Computed values

Sb2Te3, antimony recoil atom, tetradymite, CN = 6 (Te), 140-atom cell, T = 0 K, r2SCAN+rVV10 cell parameters, knock-on direction ≈3° off [10-10] and 42° off the line to a bonded neighbour, straight path missing the Te atom 2.4 Å ahead by 2.1 Å by r²SCAN molecular dynamics -> greatest kinetic energy of any other atom (after a recoil of 6.91 eV) 1.2 eV, greatest kinetic energy of any other atom (after a recoil of 8.29 eV) 1.4 eV, greatest kinetic energy of any other atom (after a recoil of 9.09 eV) 1.4 eV, greatest kinetic energy of any other atom (after a recoil of 9.95 eV) 1.7 eV